In0.875Ga0.125As0.875P0.125/In0.8125Al0.1875As0.875P0.125 on InAs(001)
functional: HSE06 with spin–orbit coupling
CBO (In₀.₈₁₂₅Al₀.₁₈₇₅As₀.₈₇₅P₀.₁₂₅ relative to In₀.₈₇₅Ga₀.₁₂₅As₀.₈₇₅P₀.₁₂₅): 0.241 eV
VBO (In₀.₈₇₅Ga₀.₁₂₅As₀.₈₇₅P₀.₁₂₅ relative to In₀.₈₁₂₅Al₀.₁₈₇₅As₀.₈₇₅P₀.₁₂₅): 0.098 eV
calculated band gap of In₀.₈₇₅Ga₀.₁₂₅As₀.₈₇₅P₀.₁₂₅: 0.333 eV
calculated band gap of In₀.₈₁₂₅Al₀.₁₈₇₅As₀.₈₇₅P₀.₁₂₅: 0.673 eV

Zn₀.₁₈₇₅Cd₀.₈₁₂₅Te/CdTe heterojunction grown on CdTe(001)
functional: HSE06 with spin–orbit coupling
CBO (CdTe relative to Zn₀.₁₈₇₅Cd₀.₈₁₂₅Te): -0.049 eV
VBO (Zn₀.₁₈₇₅Cd₀.₈₁₂₅Te relative to CdTe): 0.031 eV
calculated band gap of Zn₀.₁₈₇₅Cd₀.₈₁₂₅Te: 1.285 eV
calculated band gap of CdTe: 1.266 eV